{"formula": "C2H4 adsorbed on α-cristobalite SiO2(101) with 2.4 OSiMe3 and 2.4 OH per nm²", "case": "coverage 0.61 per nm², intact", "xc": "RPBE-D3//r2SCAN+rVV10", "remark": "not checked against measurements; one of several forms of this termination", "adsorption energy (negative if bound) [eV]": -0.32}
{"formula": "CF adsorbed on the clean α-Al2O3(0001) surface", "case": "coverage 0.73 × 10¹⁴ cm⁻², molecular state", "xc": "HSE06-D3//r2SCAN+rVV10", "remark": "not checked against measurements; at best metastable, as a reacted form is lower in r2SCAN+rVV10", "adsorption energy (negative if bound) [eV]": -1.65}
{"formula": "RuCp2 adsorbed on Si(100)-(2×1), with one OH and one H on each dimer, and every OH on the same side of the row", "case": "coverage 0.85 per nm², intact", "xc": "RPA@PBEsol//r2SCAN+rVV10", "remark": "not checked against measurements", "adsorption energy (negative if bound) [eV]": -0.63}